Calculated properties

At the CHGNet 0.3.0 (machine-learned potential) level, YBaCuMnO5 (P4mm) shows a wavenumber of the lowest-lying optical phonon at the Brillouin zone centre (negative if imaginary) of 71.22 cm⁻¹.
According to vdW-DF2, alpha-gallium(III) nitride ((0001) biaxial strain, ε = -0.75%) has a wavenumber of the lowest-lying optical phonon at the Brillouin zone centre (negative if imaginary) of 136.3 cm⁻¹.
At the rVV10 level, tetragonal CaSe₂ (I4/mmm) (+1% axial strain in the [001] direction) shows a wavenumber of the lowest-lying optical phonon at the Brillouin zone centre (negative if imaginary) of 14.25 cm⁻¹.
According to rigid-ion Morse (force field), rhombohedral MgZn₄O₅ (R3̄m) has a wavenumber of the lowest-lying optical phonon at the Brillouin zone centre (negative if imaginary) of 95.20 cm⁻¹.
According to MACE-MPA-0 (machine-learned potential), trigonal AlCoNi (P3m1) has a wavenumber of the lowest-lying optical phonon at the Brillouin zone centre (negative if imaginary) of 117.2 cm⁻¹.
At the GGA-PBE level, orthorhombic Li₂AgSb (Cmcm) (+2.4% biaxial strain in (001), no Poisson relaxation) shows a wavenumber of the lowest-lying optical phonon at the Brillouin zone centre (negative if imaginary) of 25.30 cm⁻¹.
At the PET-MAD-S 1.6+D3(BJ) (machine-learned potential) level, an atomically thin sheet of aluminium chloride shows a wavenumber of the lowest-lying optical phonon at the Brillouin zone centre (negative if imaginary) of 117.0 cm⁻¹.
At the PET-MAD-S 1.6 (machine-learned potential) level, trigonal Sb₂GaP₂As (P3m1) (remark: doubtful: it relaxed to a cell whose proportions differ from the given one's by over 8%) shows a wavenumber of the lowest-lying optical phonon at the Brillouin zone centre (negative if imaginary) of -25.81 cm⁻¹.
According to SevenNet-0 (machine-learned potential), orthorhombic MgZnSnO₄ (Imma) has a wavenumber of the lowest-lying optical phonon at the Brillouin zone centre (negative if imaginary) of 71.40 cm⁻¹.
According to PET-OMat-S (machine-learned potential), trigonal PtNi₃Cu₂Al₄ (P3m1) has a wavenumber of the lowest-lying optical phonon at the Brillouin zone centre (negative if imaginary) of 72.56 cm⁻¹.
According to r²SCAN, an atomically thin sheet of gallium(III) phosphide has a wavenumber of the lowest-lying optical phonon at the Brillouin zone centre (negative if imaginary) of -79.74 cm⁻¹.
At the MACE-MPA-0 (machine-learned potential) level, cubic Laves phase LaNi₂ (+1.5% biaxial strain in (111), no Poisson relaxation) shows a wavenumber of the lowest-lying optical phonon at the Brillouin zone centre (negative if imaginary) of 85.05 cm⁻¹.
According to MACE-MPA-0 (machine-learned potential), hexagonal GdZnTl (P6₃/mmc) has a wavenumber of the lowest-lying optical phonon at the Brillouin zone centre (negative if imaginary) of -61.27 cm⁻¹.
At the PET-OMat-S (machine-learned potential) level, trigonal SnSi₅C₆ (P3m1) (pressure: 1.5 GPa) shows a wavenumber of the lowest-lying optical phonon at the Brillouin zone centre (negative if imaginary) of 88.34 cm⁻¹.
At the r²SCAN level, an atomically thin sheet of WVS₄ (strained +2.4% along both in-plane axes) shows a wavenumber of the lowest-lying optical phonon at the Brillouin zone centre (negative if imaginary) of 146.4 cm⁻¹.
At the PBE+D3(BJ) level, A-lanthana shows a wavenumber of the lowest-lying optical phonon at the Brillouin zone centre (negative if imaginary) of 109.2 cm⁻¹.
At the PET-MAD-S 1.6 (machine-learned potential) level, cubic Tl₂TeCl₆ (Fm3̄m) (+2% strain along [001], no Poisson relaxation) shows a wavenumber of the lowest-lying optical phonon at the Brillouin zone centre (negative if imaginary) of -44.96 cm⁻¹.
According to GGA-PBEsol, tetragonal Ca₂ZrTiO₆ (P4/mmm) has a wavenumber of the lowest-lying optical phonon at the Brillouin zone centre (negative if imaginary) of -242.8 cm⁻¹.
According to SevenNet-0 (machine-learned potential), an atomically thin sheet of thallium(I) iodide (strained +2% along both in-plane axes) has a wavenumber of the lowest-lying optical phonon at the Brillouin zone centre (negative if imaginary) of 17.44 cm⁻¹.
According to MACE-MPA-0 (machine-learned potential), monoclinic RuNiSi₂ (P2₁) (-3% axial strain in the [001] direction) has a wavenumber of the lowest-lying optical phonon at the Brillouin zone centre (negative if imaginary) of 107.6 cm⁻¹.
At the GGA-PBE level, vacancy-ordered double perovskite rubidium hexachlorotitanate shows a wavenumber of the lowest-lying optical phonon at the Brillouin zone centre (negative if imaginary) of 23.16 cm⁻¹, a relative permittivity ε_r (electronic contribution, averaged over directions) of 3.079, a directionally averaged long-wavelength refractive index of 1.755 and an optical birefringence (extraordinary minus ordinary) of 0.000.
According to SevenNet-l3i5 (machine-learned potential), trigonal EuSiCO (P3m1) has a wavenumber of the lowest-lying optical phonon at the Brillouin zone centre (negative if imaginary) of -215.8 cm⁻¹.
At the MACE-MPA-0 (machine-learned potential) level, tetragonal TlPbI₂Br (P4/mmm) shows a wavenumber of the lowest-lying optical phonon at the Brillouin zone centre (negative if imaginary) of -37.62 cm⁻¹.
According to PBE+D3(BJ), MgI2 (R-3m) (-2.4% biaxial strain in the (0001) plane, other dimensions held) has a wavenumber of the lowest-lying optical phonon at the Brillouin zone centre (negative if imaginary) of 67.27 cm⁻¹.
According to GFN1-xTB (tight binding), tetragonal CGeSi₁₄ (P4̄m2) has a wavenumber of the lowest-lying optical phonon at the Brillouin zone centre (negative if imaginary) of 95.19 cm⁻¹.
According to MACE-MPA-0 (machine-learned potential), orthorhombic NbTa (Cmmm) has a wavenumber of the lowest-lying optical phonon at the Brillouin zone centre (negative if imaginary) of 103.2 cm⁻¹.
At the GGA-PBEsol level, a sheet of MoSe2 (+2% uniaxial strain in its plane, at right angles to a shortest lattice vector) shows a wavenumber of the lowest-lying optical phonon at the Brillouin zone centre (negative if imaginary) of 165.9 cm⁻¹.
According to PET-MAD-S 1.6 (machine-learned potential), orthorhombic Si₂GeSn (Pmm2) has a wavenumber of the lowest-lying optical phonon at the Brillouin zone centre (negative if imaginary) of 89.90 cm⁻¹.
According to MACE-MPA-0 (machine-learned potential), rhombohedral Li₄Pd₂AgAl (R3̄m) has a wavenumber of the lowest-lying optical phonon at the Brillouin zone centre (negative if imaginary) of 64.28 cm⁻¹.
Experiment gives MgS (Fm-3m) a refractive index of 2.268 (at 589 nm, 298 K). Experiment gives MgS (rock-salt, Fm-3m) an electronic permittivity of 5.11. At the GGA-PBEsol level, MgS (P63mc) shows a wavenumber of the lowest-lying optical phonon at the Brillouin zone centre (negative if imaginary) of 33.88 cm⁻¹, a relative permittivity ε_r (electronic contribution, averaged over directions) of 4.143, a directionally averaged long-wavelength refractive index of 2.035 and an optical birefringence (extraordinary minus ordinary) of 0.007.
In experiments on CaZrO3 (orthorhombic perovskite, Pnma), the refractive index is 2.06 (at 589 nm, greatest principal value). At the GGA-PBEsol level, cubic calcium zirconium oxide shows a wavenumber of the lowest-lying optical phonon at the Brillouin zone centre (negative if imaginary) of -177.0 cm⁻¹, a relative permittivity ε_r (electronic contribution, averaged over directions) of 4.686, a directionally averaged long-wavelength refractive index of 2.165 and an optical birefringence (extraordinary minus ordinary) of 0.000.
According to SevenNet-l3i5 (machine-learned potential), TlAlH4 (P4/mmm) has a wavenumber of the lowest-lying optical phonon at the Brillouin zone centre (negative if imaginary) of 49.87 cm⁻¹.